We ran PBEsol on HSE06 geometries on Sc on Hf's site next to Ta on Hf's site in HfO2 (Pca21) (charge -1, spin 1/2, about C1 symmetry) (remark: the electron may be partly the host's own) and found that its total spin population on the Hf atoms is 0.13 electrons, its total spin population on the O atoms is 0.27 electrons, its total spin population on the Sc atoms is 0.00 electrons and its total spin population on the Ta atoms is 0.60 electrons.